{"compound": "Si(001)-2×1 with all other surface sites capped by H", "system": "band of the Ge-Si stretch of SiH3 bonded to Ge (mixed with the motion of the slab's own bonds; one mode per cell) at the reacting site after the step SiH3Cl(g) → SiH3* + Cl* (at neighbouring atoms of two dimers in one row (bare Ge and bare Ge)), 2.4 nm² per periodic cell", "method": "PBEsol", "remark": "the product may have lower forms", "harmonic wavenumber [cm-1]": 342}
{"compound": "(101) facet of SiO₂ (α-cristobalite) terminated by NH₂ at an areal density of 4.9 nm⁻²", "system": "band of the C-H stretch of CH2 bonded to C and N (mixed with the antisymmetric C-H stretch of CH3 bonded to C; the higher in wavenumber of 2 such; one mode per cell) at the reacting site after the step N-H* + Hf(NEtMe)4 → N-Hf(NEtMe)3* + HNEtMe, 1.6 nm² per periodic cell", "method": "rev-vdW-DF2", "remark": "such values missed their lab check in r2SCAN+rVV10; one of several forms of this termination; the product may have lower forms", "harmonic wavenumber [cm-1]": 2997}